Computed values

Task: estimate the HSE06 on r2SCAN geometries result for an O atom (bonded to 1 In, 2 Ga and 1 Zn; 3.53 Å from the defect) at interstitial H (charge -1; as a hydroxyl; nearest metals Ga at 2.4 Å, Ga at 2.5 Å, Zn at 2.5 Å, Ga at 2.8 Å and In at 2.8 Å) in a-InGaZnO₄ model prepared by cooling at 3 K/ps (remark: such values missed their lab check; a learned potential made the glass; the structure isn't a minimum in HSE06; metals trap two of the electrons, and in HSE06 such forms are almost never as stable as charge +1; includes a lasting rearrangement of the glass).
Answer: nuclear quadrupole coupling constant C_Q of ¹⁷O -4.35 MHz

Task: estimate the r2SCAN+rVV10 result for NaCl-type AlN with B substituting 4.17% of the cations (unstressed, disorder represented by a single Al₄₆B₂N₄₈ quasirandom cell).
Answer: mean Al charge state from Bader partitioning, positive for electron loss 2.54 e, mean B charge state from Bader partitioning, positive for electron loss 2.25 e and mean N charge state from Bader partitioning, positive for electron loss -2.53 e

Q: What does r2SCAN on r2SCAN+rVV10 geometries give for an S atom (bonded to H and C, and to Ga of the surface) of intact adsorbed EtSH on bare GaAs(110) (coverage 0.74 per nm²)?
A: The ground-state QTAIM charge of S is -0.09 e, the Bader charge on S in the core-hole state, including the charge of the hole is -0.14 e and the number of electrons gained by the adsorbate on core-hole formation from Bader analysis, which overestimates the charge transfer is 0.40.

Task: estimate the ωB97X-D3(BJ) result for gaseous TaCl5(py) (name: pentachloro(pyridine)tantalum).
Answer: shortest Ta–Cl bond length (central atom to ligand) 2.270 angstrom, center-to-ligand d_max(Ta–Cl) 2.329 angstrom, Ta–N distance 2.346 angstrom, θ_min(Cl–Ta–Cl) 89 degrees, maximum Cl-Ta-Cl angle 167 degrees and θ_min(Cl–Ta–N) 84 degrees

Q: What does scalar-relativistic Hartree-Fock give for an isolated neutral Y–Mo atom pair (lowest-energy state found, with respect to the isolated atoms) (remark: not checked against measurements)?
A: The potential energy of interaction with the atoms 2.2 Å apart is 2.368 eV.

Task: estimate the PBE0-D3(BJ)//ωB97X-D3(BJ) result for gaseous Mn(EtCp)2 (name: bis(ethylcyclopentadienyl)manganese) (remark: a ground state's spin is unsure).
Answer: IE_v 5.63 eV and AIE 5.63 eV

Task: estimate the r2SCAN-D4//ωB97X-D3(BJ) result for the gas-phase dissociative ionization e⁻ + SiH3(hmds) → SiH3 + hmds⁺ (rearranged) + 2 e⁻ (hmds: bis(trimethylsilyl)amido) (remark: not checked against measurements).
Answer: thermodynamic threshold energy at 0 K 9.99 eV

Task: estimate the B3LYP-D4/C-PCM with no outer waters result for [Au(C₃H₄N₂)(OH)] in aqueous solution (linear, singlet, ligand bound by 1 ring N, protonated at ring N; ligand, in any protonation state: imidazole).
Answer: highest vibrational wavenumber in the harmonic approximation 3786 1/cm

Q: What does LAK on r2SCAN geometries give for a Zn atom (neighbours O at 1.93, 1.94, 1.96 and 2.28 Å; nearest metal Zn at 2.84 Å; 2.06 Å from the defect) at an O vacancy (charge +1; the missing O was bonded to 1 Ga and 3 Zn; nearest metals Zn at 1.9 Å, Zn at 2.0 Å, Zn at 2.1 Å, Ga at 2.1 Å and Ga at 3.2 Å) in a-Ga-Zn-O (cation ratio Ga:Zn = 1:1) (remark: not checked against measurements; a learned potential made the glass; the isotropic part lacks core polarization; this form is never the stable one in HSE06)?
A: The ⁶⁷Zn isotropic hyperfine parameter A_iso is 55.5 MHz, the principal ⁶⁷Zn hyperfine coupling constant of smallest magnitude is 50.8 MHz, the intermediate-magnitude principal component of the zinc-67 hyperfine interaction is 52.2 MHz and the principal ⁶⁷Zn hyperfine coupling constant of largest magnitude is 63.3 MHz.

Q: What does DFT (r2SCAN) give for an O atom (bonded to 4 In; 3.01 Å from the defect) at interstitial H (charge -1; as H on metal; nearest metals In at 1.9 Å, In at 2.2 Å, In at 2.6 Å, In at 3.2 Å and In at 3.3 Å) in amorphous In-Ga-Zn oxide (In:Ga:Zn = 10:1:1) (remark: such values missed their lab check; a learned potential made the glass; usually not the lowest form at this charge; the sign means little, as η is near 1)?
A: The nuclear quadrupole coupling constant C_Q of ¹⁷O is 2.33 MHz and the EFG asymmetry parameter η is 0.91.

Q: What does ωB97M-V//ωB97X-D3(BJ) give for the gas-phase ion-pair formation e⁻ + AlMe2(nBu) → AlMe2⁻ + nBu⁺ (rearranged) + e⁻ (remark: not checked against measurements)?
A: The thermodynamic threshold energy at 0 K is 9.48 eV.

Task: estimate the RPBE//r2SCAN+rVV10 result for the reaction O-H* + Hf(NEt2)4 → O-Hf(NEt2)3* + HNEt2 (first ligand exchange) on hydroxyl-terminated α-Al₂O₃(0001), 15.3 bridging OH per nm² (periodic surface cell, 1.37 nm²) (remark: not checked against measurements).
Answer: adsorption energy before reaction (negative if bound) 0.69 eV, reaction energy at the most stable site found, from separated reactants to separated products 0.24 eV and E(adsorbed products) − E(separated reactants), before desorption 2.78 eV

Q: What does r2SCAN+rVV10 give for hydroxylated wurtzite ZnO(0001), with 5.6 bridging OH per nm², after adsorbing 1.8 HF per nm² (1.08 nm² cell) (remark: a rebuilt layer, which a real surface needn't reach; the polar slab has an unscreened field)?
A: The mean Bader charge of added F bonded to 1 Zn is -0.80 e and the mean F-Zn bond distance for added F coordinated to 1 Zn is 1.964 angstrom.

Q: What does transition-state theory on r2SCAN+rVV10 give for the reaction Ru(EtCp)2 → C14H17Ru* + H* (by C-H scission; Ru(EtCp)2 = bis(ethylcyclopentadienyl)ruthenium) at a full inhibitor layer of trichloro(propyl)silane (bound by Si(nPr)Cl3 → SiC3H7Cl2* + Cl*; 2.0 per nm²) on clean copper (111) surface (1.48 nm² surface unit cell, gas-phase pressure of 10 Pa) (remark: not checked against measurements; an unconfirmed saddle; the inhibitors move aside, over an unknown barrier; with estimated vibrations)?
A: The Arrhenius activation energy at 250 °C, relative to the adsorbed state is 1.27 eV, the lg(A/s⁻¹) for the forward reaction of the adsorbed reactant, T = 250 °C is 13.9, the base-10 logarithm of the unimolecular rate constant from the adsorbed state in s⁻¹ at 250 °C is 1.7, the log10 of the rate constant of the reverse reaction in s⁻¹ at 250 °C is 10.4 and the log10 of the reaction probability at 250 °C is -9.5.

Q: What does ωB97M-V//PBE0-D3(BJ) give for the gas-phase reaction YBr3 → YBr2 + Br (remark: not checked against measurements)?
A: The bond dissociation enthalpy at 298 K is 446.3 kJ mol⁻¹, the reaction Gibbs free energy at 298 K and 1 bar is 406 kJ mol⁻¹, the reaction Gibbs free energy at 500 K and 1 bar is 376 kJ mol⁻¹ and the reaction Gibbs free energy at 700 K and 1 bar is 347 kJ mol⁻¹.

Q: What does a collision-limit estimate on PBE0-D3(BJ) give for the gas-phase reaction GeMe(OH)3 → Ge(OH)3 + Me (remark: not checked against measurements)?
A: The log10 of an upper bound on the high-pressure rate constant in s⁻¹ at 200 °C is -18.0, the log10 of an upper bound on the high-pressure rate constant in s⁻¹ at 300 °C is -11.6 and the log10 of an upper bound on the high-pressure rate constant in s⁻¹ at 400 °C is -7.1.

Q: What does DD-RSH-CAM give for Sb at the Al position in monoclinic Al₇BN₈ [Cm, No. 8] (chemically ordered alloy, 4b site, 4 N neighbors, mean bond length 1.90 Å) (remark: a charge may not be stable)?
A: The luminescence band width at 300 K for capture of a hole by the defect with charge +1 is 0.80 eV.

Q: What does optB88-vdW on rev-vdW-DF2 geometries give for an ordered monolayer of the amine C4H11N (R-NH2 → RNH2*, R = butyl) on bare Co(0001) substrate (remark: this kind of calculation missed its lab check)?
A: The surface coverage that minimizes the energy per molecule (out of 3.81, 4.76 and 5.44) is 3.81 molecules/nm².

Task: estimate the RPBE//rev-vdW-DF2 result for the reaction of adsorbed Mo(NH₂)F₆ to form adsorbed Mo(HF)(NH)F₅ at the molybdenum/nitrogen-terminated (001) face of beta-phase Mo₂N (remark: this method puts whole depositions too far uphill; a bond is so stretched that an adsorbate may be little more than its pieces).
Answer: reaction energy E_rxn, non-interacting separate adsorbates 0.59 eV

Q: What does r2SCAN+rVV10 give for the reaction MoCl5 → MoCl4* + Cl* at a full inhibitor layer of (dimethylamino)trimethylsilane (bound by SiMe3(NMe2) + H* → SiC3H9* + C2H7N; 2.7 per nm²) on amorphous WO3 with 4.1 OH per nm² (a model of tungsten's native oxide) (1.46 nm² cell) (remark: an unconfirmed saddle; one patch of a glass that a learned potential made)?
A: The transition-state Mo–O distance (reacting atoms) is 2.83 angstrom, the transition-state Cl–W distance (reacting atoms) is 4.34 angstrom, the transition-state Mo–Cl distance (reacting atoms) is 2.28 angstrom and the transition-state O–W distance (reacting atoms) is 1.72 angstrom.

Task: estimate the r2SCAN with half a core hole result for an O atom (of a hydroxyl; neighbours Ga at 1.99 Å (which has 4 O), Zn at 2.03 Å (4 O), Zn at 2.15 Å (4 O); H at 0.969 Å; 0.97 Å from the defect) at interstitial H (charge +1; as a hydroxyl; nearest metals Ga at 2.4 Å, Zn at 2.4 Å, Zn at 2.6 Å, Ga at 3.2 Å and Zn at 3.4 Å) in amorphous In-Ga-Zn oxide (In:Ga:Zn = 1:3:6) (1 eV broadening, energy scale calibrated to ZnO's measured peak) (remark: not checked against measurements; a learned potential made the glass).
Answer: O K-edge absorption cross section at the 1st of 2 peaks 1.36 Mb and maximum cross-section σ_max of O K-edge absorption peak 2 of 2 0.66 Mb

Task: estimate the PBEsol ΔSCF on r2SCAN+rVV10 geometries result for a Si atom (in C8H11O2Si; bonded to 2 O and C, and to O of the surface) of the adsorbed product of the step O-H* + SiPh(OMe)3 → O-SiPh(OMe)2* + MeOH on amorphous SiO₂ surface with OH at an areal density of 4.1 nm⁻² (adsorbed at a surface density of 0.69 × 10¹⁴ per cm²) (remark: not checked against measurements; one small patch, and a learned potential made the glass; the surface is metastable, as it has a lower form; the product may have lower forms).
Answer: core-level Si 2p3/2 binding-energy shift (relative to Si bonded to 3 O and C in gaseous SiPh(OMe)3) 0.62 eV

Q: What does r2SCAN + a Boltzmann size-effect model give for Pt2Si [I4/mmm] ((111) top surface, current along [1-10], single crystal with fully diffuse surfaces) (remark: not checked against measurements; its bulk resistivity comes from a calculation that missed its lab check)?
A: The ρ_film (5 nm, 295 K) is 21.6 μΩ-cm, the ρ_film (10 nm, 295 K) is 13.8 μΩ-cm and the ρ_film (20 nm, 295 K) is 9.51 μΩ-cm.

Task: estimate the r2SCAN+rVV10 result for the etch step HCl(g) → Cl (on 2 Ru) + H (on 2 Ru) (HCl breaking its H-Cl bond) on bare RuAl(110) (1.00 nm² cell) (remark: r2SCAN+rVV10's magnetism here may be an artefact).
Answer: ZPE correction to E_ads before reaction 0.04 eV

Task: estimate the rev-vdW-DF2 result for the elementary step SiClN(CH₃)₂* + * → SiN(CH₃)₂* + Cl* on NbSi₂(101̄2) with Si termination.
Answer: silicon-chlorine distance in the activated complex (bond being broken) 2.52 angstrom, rigid-slab imaginary frequency at the first-order saddle point, given as a positive number 81 1/cm, Bader charge on the adsorbate in the transition state (net) -0.55 e and zero-point energy correction to the forward activation energy -0.04 eV

Task: estimate the r2SCAN+rVV10 result for AlCl₃(ads) on bare cubic-phase TaN(100), distorted (molecular adsorption, coverage 0.65 nm⁻²) (remark: this method missed its lab check; the thin slab distorts; the surface is metastable, as it has a lower form).
Answer: Ead referenced to 0.5 Al₂Cl₆ -2.67 eV

Task: estimate the DFT (r2SCAN) result for Fe on B's site in BN [F-43m] (in its lowest form at each charge) (remark: not checked against measurements).
Answer: acceptor ionization energy (0/-) 2.83 eV, pressure coefficient of the (0/-1) charge transition level with respect to the valence band edge 3 meV/GPa and pressure dependence of the (0/-1) level depth below EC, d(EC − ET)/dP 1 meV/GPa

Q: What does ωB97M-V//ωB97X-D3(BJ) give for gaseous Te(tBu)F (name: (tert-butyl)fluorotellurium)?
A: The contribution of tellurium 5p atomic orbitals to the molecular orbital that loses an electron on vertical ionization is 91 %, the contribution of fluorine 2p atomic orbitals to the molecular orbital that loses an electron on vertical ionization is 6 % and the RMS radius of the orbital vacated by vertical ionization is 1.6 angstrom.

Task: estimate the r2SCAN+rVV10 result for the etch step *WI + *I → WI2(g) (the W is an adatom, and takes I from the terrace) on W(110) with its terrace covered by 3.5 I per nm² (1.13 nm^2 surface supercell) (remark: not checked against measurements; another form of the site takes a further ligand with no barrier).
Answer: forward activation energy 0.21 eV and reverse activation barrier relative to the adsorbed products 0.19 eV

Task: estimate the DFT (r2SCAN) result for an O atom (neighbours Ga at 1.84 Å (which has 4 O), Ga at 1.89 Å (5 O), Ga at 2.13 Å (5 O); 2.47 Å from the defect) at an O vacancy holding one H (charge -1; as H on metal; the missing O was bonded to 3 Ga; nearest metals Ga at 1.3 Å, Ga at 1.6 Å, Ga at 2.6 Å, Ga at 3.5 Å and Ga at 3.5 Å) in am-Ga₂O₃ (remark: not checked against measurements; a learned potential made the glass; metals trap two of the electrons, and in HSE06 such forms are almost never as stable as charge +1; without the cell's charged background, about 0.2 eV higher per unit of positive charge; with the core hole its sign may differ).
Answer: initial-state O 1s core-level shift (CLS) from the mean O binding energy in the defect-free film -0.89 eV and initial-state O 1s core-level binding energy shift relative to the same atom in the defect-free structure -1.01 eV

Task: estimate the r2SCAN+rVV10 result for wurtzite GaN with Ca on 16.7% of the cation sites and Sn on 16.7% of the cation sites (stress-free, one quasi-random Ga32Ca8Sn8N48 cell) (remark: not checked against measurements).
Answer: unit-cell dimension a 3.329 angstrom and c-axis length 5.351 angstrom

Task: estimate the r2SCAN+rVV10 result for a C atom (in C2H6N; bonded to 3 H and N; one of 2 alike) of reacted ZrCp(NMe2)3 (split into C9H17N2Zr (on Mo and O) and C2H6N (on Mo)) on half-monolayer (2×1) phase of O in triply coordinated sites on Mo(110) (adsorbed at a surface density of 0.89 × 10¹⁴ per cm²) (remark: other products may be lower).
Answer: min. C-H bond distance 1.09 angstrom, maximum bond distance r_max(C–H) 1.10 angstrom, r(C-N) 1.47 angstrom and height h above the top non-H atom of the adsorbate-free slab 1.7 angstrom